DFT results

When one adsorbed Cl atom on an Cu(100) substrate is calculated with transition-state theory on r²SCAN+rVV10 (remark: this method missed its lab check on barriers), the rate constant k_hop(25 °C) per path, easiest direction is 1.1e+10 s⁻¹ and the rate constant k_hop(100 °C) per path, easiest direction is 2.8e+10 s⁻¹. We ran rev-vdW-DF2//r²SCAN+rVV10 on the reaction OH* + SiMe3(NHSiMe3) → hmds* + H2O (SiMe3(NHSiMe3) = hexamethyldisilazane) on amorphous HfO2 with 6.7 OH per nm² (1.19 nm² cell) (remark: not checked against measurements; one patch of a glass that a learned potential made) and found that its E(adsorbed products) − E(separated reactants) is -0.08 eV, its ΔE_rxn (separated reactants → separated products) is 0.85 eV, its reaction energy between isolated reactants and isolated products, surface annealed is 0.57 eV and its energy cost of desorbing the volatile by-product is 0.93 eV.